Simulation summary

Task: estimate the r2SCAN meta-GGA result for interstitial Co in ordered In0.25Al0.75As (space group #215) (alloy with an ordered atomic arrangement) (remark: a lower state may be missing).
Answer: local magnetic moment on the Co atom in charge state 0, within its PAW sphere 1.12 μB

Q: What does r2SCAN + one-dimensional multiphonon theory with HSE06 coupling give for La on Hf's site in HfZrO4 (space group Pc) (net spin 1 μB at charge 0 and 0 μB at charge -1) (remark: the same atoms are lower as another defect; the host also self-traps holes; from an extrapolated curve; such values missed their lab check badly, and real capture can be far faster)?
A: The hole capture cross section by direct multiphonon emission at 300 K for the defect in charge state -1 is 4.3e-15 cm².